Computed values

1. InGaZnO4 quenched into the amorphous state at 270 K ps⁻¹, O atom (bonded to 2 Ga and 1 Zn; 3.04 Å from the defect) at an O vacancy holding one H (charge -1; as H on metal; the missing O was bonded to 2 In and 2 Ga; nearest metals Ga at 1.8 Å, Ga at 2.3 Å, In at 2.5 Å, Zn at 3.4 Å and In at 3.5 Å): r2SCAN (remark: not checked against measurements; a learned potential made the glass; the structure isn't a minimum in HSE06; it may ionize in a larger cell; metals trap two of the electrons, and in HSE06 such forms are almost never as stable as charge +1; includes a lasting rearrangement of the glass; without the cell's charged background, about 0.2 eV higher per unit of positive charge; with the core hole its sign may differ) initial-state O 1s binding-energy shift (relative to its element's mean in the defect-free film) 0.47 eV, initial-state O 1s binding-energy shift (relative to the same atom without the defect) -0.09 eV
2. oxygen vacancy with 2 incorporated hydrogen atoms near the interface of amorphous HfO2 on amorphous InGaZn4O7, distance from interface 1 into the amorphous HfO2: 1.0 Å: HSE06 (remark: one site in one model; the passivant doesn't stay bonded at the defect; the defect moves or rebonds away from this site; its depth differs with its charge) net spin moment (charge state +4) 0.00 μB
3. a-HfF4, reaction Hf* + 4 F* + 2 NH3(g) → Hf vacancy + HfF4(NH3)2(g) at a top Hf atom (originally bonded to 6 F), in-plane supercell area: 1.39 nm2: ωB97M-V//r2SCAN+rVV10 (remark: not checked against measurements; one site of one small amorphous model) overall reaction energy per atom removed 1.03 eV
4. near-interface H_i at the GaN(0001)/pseudomorphic Al0.25Ga0.75N interface, 5.2 Å into the Al0.25Ga0.75N from interface 2, the N face, (000-1), of GaN against Al0.25Ga0.75N, bonded to 1 Ga + 1 N at charge +1, bonded to 3 Ga at charge -1: HSE06 (remark: one site in one model; one charge is only metastable; this method missed its lab check; includes rebonding) vertical level above valence band of GaN (charge 0 to +1) -0.01 eV, relaxation energy after the vertical transition (charge 0 to +1) 3.62 eV, mass-weighted displacement ΔQ between the charge states (+1/0) 7.0 amu^½ Å
5. monoclinic AlAu (P21/m, no. 11), jump of one matrix gold atom into an adjacent vacant gold site, migration between crystallographically equivalent 2e Au sites (shortest contact 2.61 Å, to Al), jump length 2.96 Å, jump vector [0.38, -0.5, 0.04] in units of the cell vectors, β = 92° setting: RPBE (remark: not checked against measurements) energy barrier 0.81 eV
6. elementary step SiHI* → SiH* + I* on Si-terminated MoSi2(10-11) (hexagonal phase): rev-vdW-DF2 (remark: not checked against measurements; the surface itself rearranges) reaction energy (each species adsorbed separately) -0.60 eV
7. gaseous Mo(NCMe)2, name: bis(acetonitrile)molybdenum: binary-encounter-Bethe (BEB) theory on Hartree-Fock orbitals with an ωB97M-V threshold (remark: not checked against measurements; Hartree-Fock's electronic state may differ from DFT's) total electron-impact ionization cross section at 8 eV 5.24 Å², total electron-impact ionization cross section at 10 eV 7.27 Å², total electron-impact ionization cross section at 12 eV 8.82 Å², total electron-impact ionization cross section at 15 eV 10.6 Å², total electron-impact ionization cross section at 20 eV 13.6 Å², total electron-impact ionization cross section at 30 eV 17.8 Å²
8. the reaction CCHCHO* → CCHCO* + H* on Co(0001): rev-vdW-DF2 (remark: not checked against measurements) reaction energy (each species adsorbed separately) 0.00 eV
9. the reaction SiIN(CH3)2* → N(CH3)2* + SiI* on Si-terminated TiSi(210) (axes b < c < a): harmonic transition-state theory on rev-vdW-DF2 (remark: this method missed its lab check on barriers) log10 of the forward rate constant in s⁻¹ (200 °C) 4.4, log10 of the forward rate constant in s⁻¹ (300 °C) 6.0, log10 of the forward rate constant in s⁻¹ (400 °C) 7.2, log10 of the backward rate constant in s⁻¹ (300 °C, per site at unit coverages) 10.5
10. 4H-SiC (P63mc), Mg on Si's site next to interstitial H, 4H polytype, charge +1, spin 1, on the quasi-cubic site of Si, about Cs symmetry, nucleus: C with 3 Si at 1.85 to 1.86 Å and 1 Mg at 2.16 Å, 3.39 Å from the atom with the most spin: PBEsol on HSE06 geometries isotropic ¹³C hyperfine coupling a 10.5 MHz, axial ¹³C hyperfine coupling b (A∥ = a + 2b) 11.1 MHz, net spin on the atom (in its Voronoi cell) 0.252 electrons
11. conversion of adsorbed RuCl2(CO)3 and adsorbed AlH3 into adsorbed RuCl(CO)3 and adsorbed AlH3Cl on Al-terminated RuAl(100): RPBE//rev-vdW-DF2 (remark: no saddle, as the path falls straight to the products) energy of the proposed path's top above the separately adsorbed reactants 0.38 eV
12. alpha-GaN, Ir substituting for Ga (IrGa), spin magnetic moments of 1 and 2 μB in charge states +1 and 0, respectively: HSE06 (remark: such barriers missed their lab check, and real ones can be far lower) Marcus capture barrier (electron capture at charge +1) 0.19 eV, Marcus capture barrier (hole capture at charge 0) 0.71 eV